DFT results

At the r²SCAN+D3(BJ) level, Pt<sub>3</sub>HfS<sub>8</sub> [P-3m1] ((0001)-plane biaxial strain: +1.5%) shows a lattice strain Δd/d<sub>0</sub> of the (0001) planes of -2.121 %.
According to r2SCAN, SrAl2C2 [P-3m1] (-1% biaxial strain in the (0001) plane) has a lattice strain Δd/d<sub>0</sub> of the (0001) planes of 0.352 %.
At the r2SCAN level, W<sub>3</sub>Ti<sub>2</sub> [R-3m] ((0001)-plane biaxial strain: +3%) shows a lattice strain Δd/d<sub>0</sub> of the (0001) planes of -3.046 %.
At the r2SCAN level, Al<sub>5</sub>In<sub>2</sub>As<sub>6</sub>Sb [R3m] ((0001)-plane biaxial strain: -2.25%) shows a lattice strain Δd/d<sub>0</sub> of the (0001) planes of 1.244 %.
At the r²SCAN+D3(BJ) level, In3Ga5Se5S3 [P3m1] (+0.75% biaxial strain in the (0001) plane) shows a lattice strain Δd/d<sub>0</sub> of the (0001) planes of -0.498 %.
At the r2SCAN level, Sn2Si7C [R3m] (-0.75% biaxial strain in the (0001) plane) shows a lattice strain Δd/d<sub>0</sub> of the (0001) planes of 0.333 %.
At the r²SCAN+rVV10 level, PtHf<sub>3</sub>S<sub>3</sub>Se<sub>5</sub> [P3m1] ((0001)-plane biaxial strain: -1%) shows a lattice strain Δd/d<sub>0</sub> of the (0001) planes of 0.658 %.
At the r2SCAN level, Sc2C [P-3m1] (-0.5% biaxial strain in the (0001) plane) shows a lattice strain Δd/d<sub>0</sub> of the (0001) planes of 0.084 %.
According to HSE06, Ga3AlPAs3 [P3m1] (+1% biaxial strain in the (0001) plane) has a lattice strain Δd/d<sub>0</sub> of the (0001) planes of -0.374 %.
At the r2SCAN level, ordered Sc<sub>0.25</sub>Al<sub>0.75</sub>N [R3m] ((0001)-plane biaxial strain: +0.75%) shows a lattice strain Δd/d<sub>0</sub> of the (0001) planes of -0.317 %.
At the HSE06 level, manganese metasilicate [R-3] ((0001)-plane biaxial strain: -0.8%) shows a lattice strain Δd/d<sub>0</sub> of the (0001) planes of 0.520 %.
According to r²SCAN+D3(BJ), SnHfS<sub>4</sub> [P3m1] ((0001)-plane biaxial strain: +1.5%) has a lattice strain Δd/d<sub>0</sub> of the (0001) planes of -0.862 %.
According to r2SCAN, magnesium telluride [R3m] ((0001)-plane biaxial strain: +1%) has a lattice strain Δd/d<sub>0</sub> of the (0001) planes of -0.801 %.
According to r2SCAN, TiAlO₃ [No. 148] ((0001) in-plane biaxial strain of +1%) has a lattice strain Δd/d<sub>0</sub> of the (0001) planes of -0.737 %.
According to PBEsol, GaAlN2 [R3m] (+1.2% biaxial strain in the (0001) plane) has a lattice strain Δd/d<sub>0</sub> of the (0001) planes of -0.490 %.
At the r2SCAN level, Ga<sub>2</sub>B<sub>4</sub>As<sub>3</sub>Sb<sub>3</sub> [P3m1] ((0001)-plane biaxial strain: +2%) shows a lattice strain Δd/d<sub>0</sub> of the (0001) planes of -0.604 %.